Ge3SiSn4 (I-42m, No. 121) was studied in rSCAN (remark: doubtful: it includes the strain energy of another functional's geometry), where its energy relative to the composition-weighted average of Ge3Si5 and Ge3Sn5 in their I-42m forms equals 31.25 meV atom⁻¹.